DFT results

formula	symmetry	system	theory	remark	result
decomposition of surface-bound Pt(CH3)2(CO)2 to surface-bound Pt(CH2)(CH3)(CO)2 and H on Si-terminated PtSi(011) (b < a < c) bearing an I precoverage of 5.7 per nm²	-	A = 1.58 nm²	harmonic transition-state theory on rev-vdW-DF2	this method missed its lab check on clean surfaces' barriers; the surface itself rearranges; may be too fast, as any rise to the separated fragments isn't counted	log10 of the forward rate coefficient in s⁻¹ at 200 °C -12.9; log10 of the forward rate coefficient in s⁻¹ at 300 °C -8.5; log10 of the forward rate coefficient in s⁻¹ at 400 °C -5.5; log10 of the reactive sticking probability at 300 °C, assuming no blocking by the layer -22.4
monoclinic Ga2O3	-	S_O–N_O, charge 0, spin 1/2, on the O site with 3 Ga at a mean 1.91 Å and the O site with 3 Ga at a mean 1.87 Å, about C1 symmetry, nucleus: O with 3 Ga at 1.85 to 1.97 Å, 2.64 Å from the atom with the most spin	DD-PBE0 on HSE06 geometries	this charge is never the stable one	¹⁷O Fermi contact term -22.4 MHz; anisotropic ¹⁷O hyperfine coupling constant b (A∥ = a + 2b) -10.2 MHz; eQV_zz/h at the ¹⁷O nucleus 5.50 MHz; site spin magnetisation (Voronoi-cell integration) 0.057 electrons
bare CoSi2(111), ending in a Si-Co-Si trilayer	-	Cl atom (bonded to W) of intact adsorbed WOCl4, coverage 0.91 per nm²	r2SCAN on r2SCAN+rVV10 geometries	partly dissociated, with a bond stretched by over 18%; at best metastable, as a reacted form is lower; a charge-transfer final state, so the main line may lie higher	Bader charge of Cl with the core hole (hole charge included) 0.03 e; ΔN_Bader of the adsorbate (core-hole state minus ground state, overestimates charge transfer) 0.84
gas-phase reaction MoO2(acac)2 + C6H5OH → MoO2(OC6H5)(acac) + Hacac	-	second reactant: a molecular model of a phenolic hydroxyl; surface modeled: an oxidised carbon mask, or a resist; Hacac: acetylacetone (enol), acac: acetylacetonate	ωB97X-D3(BJ)	-	Mo–O interatomic distance for the bond that reacts in the first reactant 2.00 angstrom; Mayer's bond order for the reacting molybdenum-oxygen bond in the first-listed reactant 0.95; first reactant's Hirshfeld charge on molybdenum 0.93 e; internuclear distance of the reacting H–O bond in the second reactant 0.96 angstrom; H–O Mayer bond order in the second reactant (reacting bond) 0.96
Ti5Si3	P63/mcm	Cr on Si's site, rich limits set by the pure elements or spontaneous vacancies, ignoring other compounds	r²SCAN	not checked against measurements	heat of solution of bulk chromium at the Ti-rich limit 1.07 eV; heat of solution of bulk chromium at the Si-rich limit 3.24 eV
Ta diffusion along the Σ13 (31-40)[0001] symmetric tilt grain boundary in hcp Ru	-	-	RPBE	the same calculation in r2SCAN missed its lab check	Q = E_f + Em along [0001] (E_f = 0 if no defect must form) 3.04 eV; Q = E_f + Em along [5-720] (E_f = 0 if no defect must form) 3.35 eV
NH2/NH-terminated β-Si3N4(0001) (6.0 and 6.0 nm⁻², respectively)	-	reaction N-H* + SiH3Cl → N-SiH3* + HCl (first ligand exchange), simulation cell of area 1.50 nm²	r2SCAN+rVV10	-	change in slab dipole per cell along the outward normal from before to after the step, once any volatile product has left -0.24 e Å
a-GaZnO (Ga:Zn = 2:1)	-	O atom (bonded to 2 Ga and 1 Zn; 3.58 Å from the defect) at an O vacancy (charge 0; the missing O was bonded to 2 Ga and 1 Zn; nearest metals Ga at 1.5 Å, Ga at 1.6 Å, Zn at 3.3 Å, Ga at 3.3 Å and Ga at 3.5 Å)	r²SCAN	such values missed their lab check; a learned potential made the glass	NQCC C_Q for ¹⁷O 5.63 MHz; electric field gradient asymmetry parameter 0.79
a-InZnO (In:Zn = 2:1)	-	O atom (bonded to 4 In; 3.21 Å from the defect) at interstitial H (charge +1; as a hydroxyl; nearest metals Zn at 2.5 Å, In at 2.6 Å, In at 2.7 Å, In at 3.1 Å and Zn at 3.1 Å)	HSE06 on r2SCAN geometries	such values missed their lab check; a learned potential made the glass; includes a lasting rearrangement of the glass	NQCC C_Q for ¹⁷O 2.22 MHz
wurtzite GaN	-	Mg_Ga–Cd_Ga, charge 0, spin 1, about Cs symmetry, nucleus: Ga with 4 N at 1.92 to 1.94 Å, 1.92 Å from the atom with the most spin, mean of 2 alike	HSE	the isotropic part lacks core polarization	principal value of A(⁶⁹Ga) closest to zero -49.2 MHz; intermediate-magnitude principal value of the ⁶⁹Ga hyperfine tensor -49.9 MHz; largest-magnitude principal value of the ⁶⁹Ga hyperfine tensor -51.3 MHz
hydroxylated α-Al2O3(0001), with 15.3 bridging OH per nm²	-	O atom (in a molecule with no bond to the surface; bonded to C; one of 3 alike) of intact adsorbed tricarbonyl(2,3-dimethylbutadiene)ruthenium, coverage 0.73 per nm²	HSE06 ΔSCF on r2SCAN+rVV10 geometries	not checked against measurements	core-level O 1s binding-energy shift (relative to O bonded to C in gaseous Ru(dmbd)(CO)3) -1.16 eV
a-InGaO (In:Ga = 1:2)	-	Ga atom (bonded to 4 O at 1.81 to 1.89 Å), melt-quench model no. 6, without defects	r²SCAN	such values missed their lab check; a learned potential made the glass	⁷¹Ga NMR quadrupolar coupling parameter C_Q 20.5 MHz; electric field gradient asymmetry parameter 0.68
magnesium oxide (MgO)	Fm-3m	V_O–F_O, in the energetically most favorable arrangement on its migration route	r²SCAN	the pair may not be bound; not checked against measurements	min eig(Pij), elastic dipole tensor, q = +3, EF − E_VBM = 0 (positive for expansion) 9.1 eV; elastic dipole tensor, middle principal component, q = +3, EF at VBM, positive if the defect expands the lattice 12.0 eV; P1 in the +3 charge state for EF = Ev (elastic dipole principal values ordered P1 ≥ P2 ≥ P3, positive for dilatation of the crystal) 12.0 eV
interstitial C at the coincidence interface of Si-terminated NiSi2(111) with O-terminated α-quartz SiO2(0001)	-	ground-state solute site, one solute per 0.88 nm² of interface, lattice-matched at 7:4 surface cells with a 19.1° twist, SiO2 strained by 2.4% and 2.4%	r²SCAN	an idealized interface, with no sites tried inside the SiO2; the partner has distorted	shortest C-Si distance from the solute 1.78 angstrom; shortest C-Ni distance from the solute 2.05 angstrom; Bader charge on the C solute atom -2.48 e; Voronoi volume VV of solute C 13.9 Å³
Si0.5Ge0.5(100)-(2×1) slab whose dimer atoms each carry one H	-	S atom (in F3S; bonded to 3 F, and to Ge of the surface) of reacted SF4 (split into F3S (on Ge) and F (on Si)), 0.82 nm⁻² coverage	PBEsol ΔSCF on r2SCAN+rVV10 geometries	its lab check passed, but had no case like this; one random arrangement of the alloy; other products may be lower; less sure, as electrons probably drifted into a level that the hole pulls down	EB(S 2p3/2) (adsorbate-free surface E_vac = 0, calibrated to one experimental line) 170.85 eV
clean W(110) surface	-	C atom (bonded to 2 H, C and Al, and to W of the surface; C-C 1.53 Å, C-Al 1.99 Å, C-surface W 2.77 Å; one of 2 alike) of intact adsorbed AlEt3, 0.88 nm⁻² coverage	r2SCAN ΔSCF on r2SCAN+rVV10 geometries	its lab check passed, but had no case like this; at best metastable, as a reacted form is lower	EB(C 1s) (EF = 0, calibrated to one experimental line) 283.52 eV